Calculated properties

[rigid-ion Morse (force field)] akimotoite (MgSiO3), under uniaxial strain of +1.5% in the [1-100] direction: E_strain = 1.146 meV per atom, uniaxial stress (+ tensile, − compressive) = 2.533 GPa
[DFT (r2SCAN)] monoclinic Ba2CdB2O6 [No. 12], uniaxial strain ∥ [010]: +3%, transverse dimensions constant: E_strain = 7.711 meV per atom, uniaxial stress (+ tensile, − compressive) = 5.827 GPa
[r2SCAN+D4] rhombohedral CdHg2Zn2Se5 [No. 160], +1.2% (0001) biaxial strain: E_strain = 2.110 meV per atom, average in-plane stress (tensile positive) = 1.064 GPa
[GFN1-xTB (tight binding)] trigonal VTi2SiC4 [No. 156], under uniaxial strain of -1.5% in the [11-20] direction: E_strain = 1.354 meV per atom, uniaxial stress (+ tensile, − compressive) = -2.522 GPa
[rVV10] LiHgBr3 [C2/m], +1% biaxial strain in the (001) plane, other dimensions held: E_strain = 0.635 meV per atom, average in-plane stress (tensile positive) = 0.339 GPa
[r2SCAN+D3(BJ)] monoclinic Mo2S2SeTe [No. 8], +2% biaxial (100) strain at constant perpendicular cell length: E_strain = 11.47 meV per atom, average in-plane stress (tensile positive) = 4.378 GPa
[PET-OMat-S (machine-learned potential)] cubic CrMn2Ga [No. 225], -1.2% (001) biaxial strain: E_strain = 2.492 meV per atom, average in-plane stress (tensile positive) = -2.711 GPa
[r2SCAN+D3(BJ)] rhombohedral In2Ga2S3Se [No. 160], +2% biaxial (0001) strain at constant perpendicular cell length: E_strain = 7.038 meV per atom, average in-plane stress (tensile positive) = 2.183 GPa
[DFT (r2SCAN)] cubic CsCaBr3, uniaxial strain ∥ [001]: +1%, transverse dimensions constant: E_strain = 0.462 meV per atom, uniaxial stress (+ tensile, − compressive) = 0.473 GPa
[GFN1-xTB (tight binding)] tetragonal GeSi2 [No. 119], under uniaxial strain of +2.4% in the [001] direction: E_strain = 3.347 meV per atom, uniaxial stress (+ tensile, − compressive) = 1.998 GPa
[TM] tetragonal Sr4Sb2O [No. 107], +2.4% (001) biaxial strain (remark: doubtful): E_strain = 10.33 meV per atom, average in-plane stress (tensile positive) = 2.199 GPa
[BEEF-vdW] monoclinic CuAg2C3N3S3 [No. 8], +3.6% biaxial (001) strain at constant perpendicular cell length: E_strain = 6.288 meV per atom, average in-plane stress (tensile positive) = 1.280 GPa
[PET-OMat-S (machine-learned potential)] CsCl-type RhAl, uniaxial strain ∥ [110]: +2%, transverse dimensions constant: E_strain = 5.136 meV per atom, uniaxial stress (+ tensile, − compressive) = 5.979 GPa
[DFT (r2SCAN)] RbNaZnS2 [C2/c], +5.4% shear strain between [010] and [100]: E_strain = 3.473 meV per atom, shear stress component = 0.809 GPa
[DFT (PBEsol)] tetragonal Rb2SeCl4IBr [No. 107], strained +2.25% in shear between [100] and [001]: E_strain = 0.381 meV per atom, shear stress component = 0.183 GPa
[DFT (PBEsol)] cubic ZnS, under uniaxial strain of +1% in the [110] direction: E_strain = 0.500 meV per atom, uniaxial stress (+ tensile, − compressive) = 0.944 GPa
[DFT (r2SCAN)] orthorhombic InAlPSb [No. 25], -1% (001) biaxial strain: E_strain = 1.646 meV per atom, average in-plane stress (tensile positive) = -0.963 GPa
[DFT (r2SCAN)] monoclinic Li3BrICl [No. 9], +0.75% (100) biaxial strain: E_strain = 0.348 meV per atom, average in-plane stress (tensile positive) = 0.284 GPa
[rev-vdW-DF2] alpha-PbO, uniaxial strain ∥ [001]: +3%, transverse dimensions constant (remark: doubtful: the pseudopotential, basis or grid may have caused an error): E_strain = 0.429 meV per atom, uniaxial stress (+ tensile, − compressive) = 0.500 GPa
[DFT (PBEsol)] triclinic AuInTe2 [No. 1], -0.8% (001) biaxial strain: E_strain = 0.776 meV per atom, average in-plane stress (tensile positive) = -0.514 GPa
[SevenNet-0 (machine-learned potential)] rhombohedral InGaZnO4 [No. 160], -3% biaxial (0001) strain at constant perpendicular cell length: E_strain = 25.96 meV per atom, average in-plane stress (tensile positive) = -12.27 GPa
[r2SCAN+D3(BJ)-ATM] wurtzite BeO [P63mc], +4.5% shear strain between [1-100] and [11-20]: E_strain = 7.290 meV per atom, shear stress component = 7.624 GPa
[DFT-LDA] orthorhombic InGaPAs [No. 25], under uniaxial strain of -2.4% in the [001] direction: E_strain = 2.914 meV per atom, uniaxial stress (+ tensile, − compressive) = -1.593 GPa
[DFT (PBEsol)] α-Mg2C3, strained +4.5% in shear between [001] and [010]: E_strain = 1.828 meV per atom, shear stress component = 1.044 GPa
[DFT (PBEsol)] w-InN, under uniaxial strain of -2.4% in the [11-20] direction: E_strain = 4.461 meV per atom, uniaxial stress (+ tensile, − compressive) = -3.741 GPa
[PET-OMat-S (machine-learned potential)] orthorhombic InNbO4 [No. 30], -2.4% (001) biaxial strain: E_strain = 11.74 meV per atom, average in-plane stress (tensile positive) = -6.139 GPa
[mBEEF] hexagonal BaNiO3 [No. 186], under uniaxial strain of +1.5% in the [11-20] direction: E_strain = 0.971 meV per atom, uniaxial stress (+ tensile, − compressive) = 1.856 GPa
[DFT (PBEsol)] trigonal In4Al2AsSb5 [No. 156], -2% (0001) biaxial strain: E_strain = 8.166 meV per atom, average in-plane stress (tensile positive) = -2.116 GPa
[DFT-LDA] 3R-WSe2 [No. 160], +1% biaxial (0001) strain at constant perpendicular cell length: E_strain = 2.888 meV per atom, average in-plane stress (tensile positive) = 2.434 GPa
[DFT (PBEsol)] rhombohedral Al5N2P3 [No. 160], under uniaxial strain of -0.8% in the [11-20] direction: E_strain = 0.385 meV per atom, uniaxial stress (+ tensile, − compressive) = -1.048 GPa
[DFT (PBEsol)] rhombohedral In5NP2As2 [No. 160], -0.8% (0001) biaxial strain: E_strain = 1.206 meV per atom, average in-plane stress (tensile positive) = -1.006 GPa
[PET-OMat-S+D3(BJ) (machine-learned potential)] orthorhombic Na2AgCl3 [No. 71], +2% biaxial (001) strain at constant perpendicular cell length: E_strain = 3.820 meV per atom, average in-plane stress (tensile positive) = 1.364 GPa